crystal; case; functional; remark; result
BPSG (Si28B6P4O75 model, Si:B:P = 14:3:2); reaction P=O + HCl → P(Cl)-OH of one molecule with one P=O bond, at one 1.45 Å bond picked for a low transition state, with the attacked P bonded to 4 O, and the double bond's O to 1 P, in the product; r2SCAN+rVV10; the glass is a bond-switching model; "Bader charge on the attacked P atom 3.61 e; atoms-in-molecules (AIM) charge of the double bond's oxygen -1.40 e; Bader charge on the Cl atom of the molecule -0.59 e; net atomic charge of the transferred H from Bader analysis 0.66 e"
Pt(MeCp)Me3 adsorbed on fluorinated anatase TiO2(101), with 5.2 terminal F and 5.2 bridging F per nm²; 0.86 intact molecules per nm²; r2SCAN+rVV10; "not checked against measurements; the gap nearly closes, so it's sensitive to the cell and method"; binding energy to the surface (negative if bound) -0.79 eV
solution-phase reaction Si(OH)2(CH3)(OSiH3) + NH2OH → CH4 + Si(OH)2(ONH2)(OSiH3) (solvent: water); 1 molar in pure water, molecules treated as undissociated, explicit solvent omitted; r2SCAN-D4/SMD//B3LYP-D4; checked against only a few measurements; ΔG of reaction (25 °C) -90.6 kJ mol⁻¹
Si3N4/Al0.25Ga0.75N (polar faces); "N atom (bonded to 1 H at 1.02 Å, 1 Si at 1.71 Å and 1 Ga at 1.89 Å; 3.9 Å from the defect's centre; 1.2 Å into the amorphous Si3N4 from the interface at the metal face (0001) of Al0.25Ga0.75N) at interstitial H (charge -1; 0.9 Å into the amorphous Si3N4 from the interface at the metal face (0001) of Al0.25Ga0.75N) in a stack"; HSE06 ΔSCF; "atoms' shifts narrowly missed their lab check; one small model of the interface; a bond of the stack has broken; includes this model's interface dipole"; ΔEB(N 1s) with respect to the mean EB inside the Al0.25Ga0.75N without the defect -1.28 eV
diffusion of hydrogen atoms through the body-centred cubic niobium lattice; -; DFT-PBEsol; the same calculation in r2SCAN missed its lab check; hopping barrier of interstitial H 0.15 eV
a-InZnO (In:Zn = 5:1); O atom (neighbours In at 2.19 Å (which has 5 O), In at 2.21 Å (5 O), In at 2.23 Å (6 O), In at 2.34 Å (5 O)), melt-quench model no. 4, without defects, 1 eV smearing, energy calibration from the experimental ZnO peak position; r2SCAN with a full core hole; "not checked against measurements; a learned potential made the glass"; "X-ray absorption cross-section σ at O K-edge peak 1 of 2 1.12 Mb; X-ray absorption cross-section σ at the 2nd of 2 O K-edge peaks 0.87 Mb"
bare RuO2(110); "etch step *OH + *OH → *O + H2O(g) (H2O forming from OH and a neighbouring OH; once the site has reacted with 2 HBr), 1.18 nm² cell"; r2SCAN+rVV10; "not checked against measurements; a better way to the gas may need less; r2SCAN+rVV10's magnetism here may be an artefact"; energy to desorb the gaseous product 2.10 eV
a-InGaO (In:Ga = 3:1); "O atom (bonded to 4 In; 3.25 Å from the defect) at two interstitial H from a split H2 (charge 0; as one H on metal and a hydroxyl; the metals nearest to either H are In at 1.9 Å, In at 2.4 Å, Ga at 2.4 Å, In at 2.5 Å and In at 2.9 Å)"; DFT (r2SCAN); "not checked against measurements; a learned potential made the glass; with the core hole its sign may differ"; "O 1s XPS binding energy shift (initial-state approximation) referenced to the mean of all O sites in the defect-free film 0.72 eV; O 1s binding energy shift without final-state effects, relative to the same atom in the absence of the defect 0.17 eV"
single interstitial Ni atom in a-Si2N2O; q = 0, average of the lowest-energy sites of the cells; DFT (r2SCAN); a learned potential made the glass; "q_Bader(Ni) 0.01 e; total magnetisation 0.0 Bohr magnetons"
amorphous In-Ga-Zn oxide (In:Ga:Zn = 2:1:3); "O atom (bonded to 1 Ga and 2 Zn; 2.97 Å from the defect) at an O vacancy holding one H (charge -1; as H on metal; the missing O was bonded to 2 In and 2 Zn; nearest metals Zn at 1.8 Å, Zn at 1.9 Å, In at 2.4 Å, In at 3.1 Å and Zn at 3.5 Å)"; HSE06 on r2SCAN geometries; "such values missed their lab check; a learned potential made the glass; the structure isn't a minimum in HSE06; it may ionize in a larger cell; metals trap two of the electrons, and in HSE06 such forms are almost never as stable as charge +1"; oxygen-17 quadrupolar coupling C_Q 5.01 MHz
monoclinic HfO2(010) sandwiched between Pt(111) electrodes; "O atom (bonded to 1 Si at 1.68 Å and 2 Hf at 2.06 to 2.17 Å; bonded to the added Si; 3.9 Å into the monoclinic HfO2(010) from the electrode's outer plane) at Si on Hf's site (3.2 Å into the monoclinic HfO2(010) from the electrode's outer plane) in a stack"; LAK ΔSCF on r2SCAN geometries; "atoms' shifts narrowly missed their lab check; one small model of the interface; atoms move off their sites"; ΔBE (O 1s, same atom, with defect minus without) 1.07 eV
2×1-reconstructed Ge(001), otherwise H-terminated; reaction P(SiH3)3(g) → P(SiH3)2* + SiH3* (dissociative adsorption) at the two atoms of one dimer (bare Ge and bare Ge), in-plane supercell area 2.56 nm²; r2SCAN+rVV10; -; "zero-point energy correction to the activation energy from the adsorbed state -0.02 eV; ZPE contribution to the saddle-point energy relative to the separated reactants 0.02 eV; zero-point vibrational energy (ZPVE) correction to the adsorption energy of the reactant before it reacts 0.05 eV; change in zero-point energy from the separated reactants to the product 0.03 eV"
free-standing (010) slab of polar orthorhombic (Pca21) Hf0.5Zr0.5O2 with 6 cation layers; polar c axis, layer-by-layer Hf/Zr ordering, 3 adsorbed H2O per face per 27 Å² surface unit cell; HSE06 on r2SCAN+rVV10 geometries; "this method missed its lab check; some molecules are loosely bound and turn easily; sensitive to the arrangement of H; the k-mesh can miss a band edge"; "ionization energy from the bulk VBM at the surface with the higher vacuum level 7.21 eV; bulk-referenced ionization potential on the side with the lower vacuum level 7.15 eV"
bare In0.5Ga0.5As(110) following chlorine adsorption, 2.7 × 10¹⁴ cm⁻² Cl added; reaction HCl(g) → Cl(surface) + 1/2 H2(g), 1.46 nm² slab cell; RPBE//r2SCAN+rVV10; "r2SCAN+rVV10 missed its lab check on metals; a rebuilt layer, which a real surface needn't reach; the alloy is an ordered stand-in"; mean reaction energy between zero coverage and this coverage -0.67 eV
Si dangling bond (backed by three C) with B in place of the Si near the interface of nitrided SiO2 on the polar faces of 4H-SiC; interface 1, nitrided SiO2 against the Si face ((0001)) of 4H-SiC, 0.7 Å into the 4H-SiC; TASK; "one site in one model; one charge is only metastable; the same calculation in HSE06 missed its lab check"; "E(0/-1) − EV in terms of the 4H-SiC valence band edge 3.05 eV; E(-1/-2) − EV in terms of the 4H-SiC valence band edge 3.50 eV"
HCOOH* → HCOO* + H* on Ir(111) with 2.5 Me-amd per nm²; 1.61 nm² cell, Me-amd: N,N'-dimethylacetamidinate; harmonic transition-state theory on rev-vdW-DF2; "this method missed its lab check on clean surfaces' barriers; the barrier may be too high, as the path starts above the reactants' lowest state; any barrier to entering the layer is left out"; log10 of the reactive sticking coefficient at 300 °C, neglecting site blocking by the layer 0.0
interstitial H near the interface of Al2O3 on In-terminated InAs(001); 0.9 Å into the amorphous Al2O3 from interface 2, the lower cation-terminated (001) face of InAs against Al2O3, bonded to 1 O at charge +1, bonded to 1 Al at charge -1; HISS; "one site in one model; one charge is only metastable; includes a wider rearrangement of the stack; not converged with the cell's size; its depth differs with its charge; the same calculation in HSE06 missed its lab check"; (+1/-1) charge transition level above the VBM of InAs 1.83 eV
aqueous conversion of [Ba(C6H4O2)(H2O)6] (distorted dodecahedral, singlet, ligand bound by 2 phenolic O) to [Ba(C6H4O2)(H2O)5] (capped trigonal prismatic, singlet, ligand bound by 2 phenolic O); "balanced by liquid water; ligand, in any protonation state: catecholate"; LC-ωPBE-D3(BJ)/SMD//B3LYP-D4 with no outer waters; not checked against measurements; standard-state Gibbs free energy change (25 °C) -6.7 kJ mol⁻¹
a-GaZnO (Ga:Zn = 1:2); "Zn atom (bonded to 4 O; 3.18 Å from the defect) at interstitial H (charge -1; as H on metal; nearest metals Zn at 1.6 Å, Ga at 2.9 Å, Zn at 3.0 Å, Zn at 3.2 Å and Ga at 3.4 Å)"; HSE06 on r2SCAN geometries; "such values missed their lab check; a learned potential made the glass; usually not the lowest form at this charge"; ⁶⁷Zn NQCC (C_Q) 15.3 MHz
Ta(HI)(NH)I4* decomposition to Ta(NH)I4* and HI* over the N-terminated (10-11) facet of epsilon-TaN; -; harmonic transition-state theory on rev-vdW-DF2; "this method missed its lab check on barriers; further bonds break past the saddle"; "200 °C forward rate constant, log10(k/s⁻¹) 12.2; 300 °C forward rate constant, log10(k/s⁻¹) 12.2; 400 °C forward rate constant, log10(k/s⁻¹) 12.2"
hydroxylated bixbyite In2O3(111), OH_br density = 3.4 nm⁻² (br = bridging); reaction OH* + AcOH → OAc* + H2O (surface group's replacement), in-plane supercell area 1.78 nm²; r2SCAN+rVV10; the product isn't quite the equation's; zero-point energy correction to the reaction energy from the separated reactants to the separated products -0.08 eV
a-InZnO (In:Zn = 2:1); "O atom (bonded to 2 In and 2 Zn; 2.87 Å from the defect) at an O vacancy holding one H (charge -1; as H on metal; the missing O was bonded to 3 In; nearest metals In at 1.9 Å, In at 2.0 Å, In at 2.7 Å, Zn at 3.0 Å and Zn at 3.1 Å)"; DFT (r2SCAN); "such values missed their lab check; a learned potential made the glass; it may ionize in a larger cell; metals trap two of the electrons, and in HSE06 such forms are almost never as stable as charge +1"; "oxygen-17 quadrupolar coupling C_Q 3.23 MHz; quadrupolar asymmetry 0.58"
amorphous Ga-Zn oxide (Ga:Zn = 2:1); "O atom (neighbours Ga at 1.87 Å (which has 4 O), Ga at 1.93 Å (3 O), Zn at 2.09 Å (5 O), Zn at 2.16 Å (4 O); 2.83 Å from the defect) at an O vacancy (charge +1; the missing O was bonded to 2 Ga and 1 Zn; nearest metals Ga at 1.9 Å, Zn at 2.2 Å, Ga at 2.7 Å, Ga at 3.1 Å and Ga at 3.3 Å)"; LAK on r2SCAN geometries; "a learned potential made the glass; this form is never the stable one in HSE06"; "spin-up minus spin-down s-electron count in the atomic PAW sphere 0.007 electrons; p component of the local spin magnetization in the PAW sphere 0.052 electrons"
a shorted capacitor of wurtzite Ga0.67Sc0.33N (0001) between N-ended VN(111) electrodes; 8 cation planes thick, ordered alloy with zigzag chains of the rarer cation, rock-salt VN strained to fit the film, abrupt single-domain model; PBEsol with a finer k-mesh on r2SCAN+rVV10 geometries; "the same calculation in HSE06 missed its lab check; an electrode reconstructed"; "electron SBH at the interface on the tail side of the polarization vector 2.27 eV; Schottky barrier for electrons ΦBn (P toward the contact) 1.93 eV; EF − EV at the interface that the polarisation points away from 0.74 eV; hole Schottky barrier height with polarization pointing toward the interface 1.08 eV"